Simulation summary

formula	symmetry	case	method	remark	result
Hf2Sn	Cmmm	-	hybrid DFT (HSE06)	-	N(E) within ~0.2 eV of E_F 0.492 states/eV per atom
AgCu2Zn4	I4/mmm	on the lattice of MgCu2Zn4	DFT (r2SCAN)	-	N(E) within ~0.2 eV of E_F 0.220 states/eV per atom
NbMo5	Cmmm, orthorhombic	lattice parameters set to VMo5 values	DFT (r2SCAN)	-	N(E) within ~0.2 eV of E_F 0.482 states/eV per atom; direction-averaged Drude plasma frequency 7.966 eV; (ρλ)_avg over directions 7.129 10⁻¹⁶ Ω m²
Y2IrSi	Amm2, orthorhombic	+2% uniaxial strain parallel to [001]	hybrid DFT (HSE06)	-	N(E) within ~0.2 eV of E_F 0.463 states/eV per atom; Fermi-surface average of v_F 3.857 10⁵ m/s; E(ε) − E(0) 2.219 meV atom⁻¹; σ (uniaxial, tension positive) 1.611 GPa
molybdenum (Mo)	Fddd, orthorhombic	-	hybrid DFT (HSE06)	-	N(E) within ~0.2 eV of E_F 0.525 states/eV per atom; Fermi-surface average of v_F 5.940 10⁵ m/s
TiPdAu	I4mm, tetragonal	-	DFT-LDA	-	N(E) within ~0.2 eV of E_F 0.511 states/eV per atom; Fermi-surface average of v_F 3.696 10⁵ m/s
PtCu3	Pm-3m	-	WC	-	N(E) within ~0.2 eV of E_F 0.486 states/eV per atom; Fermi-surface average of v_F 5.558 10⁵ m/s
ZrIr2In	Fm-3m, cubic	-	r2SCAN+rVV10	-	N(E) within ~0.2 eV of E_F 0.947 states/eV per atom; Fermi-surface average of v_F 3.133 10⁵ m/s
Cu2Au2Ag	C2/c	+0.75% biaxial strain in the (001) plane	r2SCAN+SOC	-	N(E) within ~0.2 eV of E_F 0.271 states/eV per atom
MgCuP	P-62m	-	DFT (r2SCAN)	-	N(E) within ~0.2 eV of E_F 0.013 states/eV per atom
Ti2Ta	Cmcm, orthorhombic	-	hybrid DFT (HSE06)	doubtful: the k-mesh, or the interpolation on it, may be too coarse	N(E) within ~0.2 eV of E_F 0.861 states/eV per atom
Hf2ZrAl3	Cmmm, orthorhombic	lattice parameters set to Hf2ZrIn3 values	rev-vdW-DF2	-	N(E) within ~0.2 eV of E_F 0.768 states/eV per atom
Ti6Ga2N	P-3m1	-	r2SCAN+D3(BJ)-ATM	-	N(E) within ~0.2 eV of E_F 0.930 states/eV per atom
IrPtGe4	P4/mmm, tetragonal	-	DFT (r2SCAN)	-	N(E) within ~0.2 eV of E_F 0.223 states/eV per atom
Rh5Pd	P4/mmm	-	hybrid DFT (HSE06)	-	N(E) within ~0.2 eV of E_F 0.989 states/eV per atom
ZrIrZnIn	F-43m, cubic	+2% uniaxial strain parallel to [110]	WC	-	N(E) within ~0.2 eV of E_F 0.237 states/eV per atom; Fermi-surface average of v_F 2.597 10⁵ m/s